single Pt adatom at an A step (with a square microfacet) of Hf(0001) | RPBE (remark: the same calculation in r2SCAN+rVV10 missed its lab check on barriers; the program warned about an electronic state; the slab's magnetism may be an artefact) | hopping activation energy along the base of the step: 0.668 eV
bixbyite indium sesquioxide [#206], substitutional Hg impurity at the In site, charge 0, spin 1/2, on the In site with 6 O at a mean 2.19 Å, about C2 symmetry, nucleus: In with 6 O at 2.16 to 2.19 Å, 2.19 Å from the atom with the most spin, mean of 2 alike | r2SCAN on HSE06 geometries (remark: the isotropic part lacks core polarization) | isotropic part of the ¹¹⁵In hyperfine interaction: -39.1 MHz | ¹¹⁵In dipolar hyperfine coupling T (A∥ = A_iso + 2T): 1.39 MHz
zinc-blende gallium(III) phosphide [#216], Au in an interstitial position | DD-RSH-CAM (remark: a lower state may be missing; a further charge may be stable; this method missed its lab check) | highest stable charge state: 1 e | lower end of the stable charge-state range: -1 e
Ru(0001), with a quarter layer of O in hcp hollows (2×2), band of the bend of CH bonded to two C and Ru (mixed with the C-C stretch of CH bonded to two C and Ru; the 2nd highest in wavenumber of 7 such; 2 modes per cell) at the reacting site after the step RuCp2 → Ru(C5H5)* + C5H5*, 1.0 nm² cell | rev-vdW-DF2 (remark: not checked against measurements; another conformer than in r2SCAN+rVV10; the product may have lower forms) | I_IR per cell (E ⊥ surface): 0.0 km/mol
a-Ga-Zn-O (cation ratio Ga:Zn = 1:5), O atom (bonded to 4 Zn; to 5 Zn without the defect; 2.60 Å from the defect) at an O vacancy holding one H (charge +1; as H on metal; the missing O was bonded to 1 Ga and 2 Zn; nearest metals Zn at 1.7 Å, Zn at 1.9 Å, Ga at 2.4 Å, Zn at 2.8 Å and Zn at 2.8 Å) | HSE06 on r2SCAN geometries (remark: such values missed their lab check; a learned potential made the glass) | ¹⁷O QCC (C_Q): -2.21 MHz
amorphous Ga-Zn oxide (Ga:Zn = 2:1), O atom (bonded to 2 Ga and 1 Zn; 3.19 Å from the defect) at an O vacancy (charge +2; the missing O was bonded to 3 Ga; nearest metals Ga at 1.9 Å, Ga at 1.9 Å, Ga at 2.1 Å, Ga at 3.2 Å and Zn at 3.5 Å) | DFT-r2SCAN (remark: not checked against measurements; a learned potential made the glass; includes a lasting rearrangement of the glass; without the cell's charged background, about 0.2 eV higher per unit of positive charge; with the core hole its sign may differ) | initial-state O 1s core-level shift (CLS) from the mean O binding energy in the defect-free film: -0.15 eV | initial-state O 1s core-level shift (CLS) from the same atom's binding energy in the pristine structure: -0.25 eV
single Sc atom on a suspended 1T-PtSe2 monolayer containing a single Pt vacancy | HSE06+rVV10 on r2SCAN+rVV10 geometries (remark: not checked against measurements; may not be converged; the atom pulls one of the sheet's from its place; from below, a trap on the path costs more to leave; leaving the opening costs more) | energy barrier for penetration through the sheet from above, measured from the landing site: 4.44 eV | bottom-to-top penetration barrier (E_b) from the as-landed adsorbed state: 0.25 eV
(10-14) surface of MnCl2, reaction Mn(HCOO)2* → Mn vacancy + Mn(HCOO)2(g) at a top Mn atom (originally bonded to 5 Cl), cell area 1.58 nm² | RPBE//r2SCAN+rVV10 (remark: not checked against measurements) | ΔE_des of the etch product: 0.79 eV
beta-gallia, missing Ga atom adjacent to a substitutional Sn impurity at the Ga site, charge 0, spin 1, on the Ga site with 4 O at a mean 1.84 Å and the Ga site with 4 O at a mean 1.84 Å, about C2h symmetry, nucleus: Ga with 4 O at 1.82 to 1.86 Å, 4.28 Å from the atom with the most spin, mean of 2 alike | PBEsol on HSE06 geometries | ⁶⁹Ga quadrupolar coupling constant C_Q: 14.8 MHz | local spin population from Voronoi analysis: -0.001 electrons
transition state in the aqueous cleavage of the Ge-H bond of GeH2(GeH3)-H (a cluster model of germanium) by acid hydrolysis with H3O⁺, 3 further explicit waters, etchant at 1 mol/L, direct path with no adduct; at this point: Ge-O forms, Ge-H breaks and 2 H transfers | B3LYP-D4/C-PCM | Ge–H(leaving group) distance: 1.795 Å | magnitude of the imaginary frequency ν‡: 767 cm⁻¹ | bond-forming Ge–O distance: 2.326 Å | ∠(forming bond, bond to LG): 174 degrees
diamond-cubic germanium, Mn in an interstitial position, at the measured lattice, charge +1, spin 2, about C3v symmetry, nucleus: Ge with 4 Ge at 2.43 to 2.51 Å and 1 Mn at 2.59 Å, 2.59 Å from the atom with the most spin, mean of 3 alike | PBEsol on HSE06 geometries (remark: the isotropic part lacks core polarization) | isotropic component of the germanium-73 hyperfine tensor: 1.31 MHz | ⁷³Ge dipolar hyperfine constant T (A∥ = a_iso + 2T): 0.52 MHz
a-In-Zn-O (cation ratio In:Zn = 2:1), O atom (bonded to 2 In and 1 Zn; 3.32 Å from the defect) at interstitial H (charge +1; as a hydroxyl; nearest metals In at 2.6 Å, In at 2.6 Å, In at 2.9 Å, In at 3.4 Å and In at 3.5 Å) | HSE06 on r2SCAN geometries (remark: such values missed their lab check; a learned potential made the glass) | ¹⁷O QCC (C_Q): 3.98 MHz